DFT results

Ga2Al3N5 (R3m), neutral N vacancy (site 3 of 5), 40-atom cell, from the pure elements
functional: r²SCAN+D3(BJ)
defect formation enthalpy ΔHf: 4.33 eV

Cu2Al4AsPSe4 (C222)
functional: vdW-DF-C09
mean atomic volume: 22.0 Å^3/atom

In2Si2O7 (Fd-3m), Pb substituting for Si, 1 in 8
functional: rev-vdW-DF2
theoretical largest energy gap near the Fermi level: 1.642 eV
theoretical gap between the highest occupied and lowest unoccupied levels: 1.642 eV

ZrInTe (P4/nmm, #129)
functional: r2SCAN meta-GGA
density of states within about 0.4 eV of the Fermi energy: 0.526 states/eV per atom

SrAl4O7 (C2/c, #15), substitutional P on the O site (site 4 of 4), 1 in every 14 substituted
functional: r²SCAN+rVV10
total magnetic moment per cell: 1 μ_B
maximum local spin moment: 0.398 μ_B

KInSbH (R3m, #160), (11-20) slab, film 6.8 angstroms in thickness
functional: DFT (PBEsol)
surface energy γ: 0.43 J m-2

Zr3MoAl2N2 (P3m1, #156), substitutional Hf on the Zr site (site 1 of 3), 1 in every 12 substituted
functional: HSE06 hybrid DFT
density of states within about 0.4 eV of the Fermi energy: 0.335 states/eV per atom

Cu3BiS4 (Pmn21, #31)
functional: DFT (PBEsol)
θD from elastic constants: 213.0 K

SrMg2PtSi (I4mm, #107)
functional: SCAN+rVV10
remark: doubtful: it includes the strain energy of another functional's geometry
E_f: -0.70 eV/atom

BeCd3Te4 (I-42m, #121), substitutional Ga on the Cd site (site 1 of 2), 1 in every 15 substituted
functional: r²SCANh
theoretical largest energy gap near the Fermi level: 1.091 eV
total magnetic moment per cell: 1 μ_B
maximum local spin moment: 0.205 μ_B

FeCoSi (P-62m), (10-10) surface, 10.1 Å film
functional: HISS
remark: doubtful: the run may have ended in a false, metastable or unconverged electronic or spin state
density of states within about 0.2 eV of the Fermi energy: 0.133 states/eV per atom
spin polarisation in the vicinity of the Fermi level: 94.72 %
maximum local spin moment: 3.112 μ_B

CuAsO4 (I-4, #82)
functional: r2SCAN meta-GGA
a-axis length: 5.627 Å
unit cell dimension c: 4.830 Å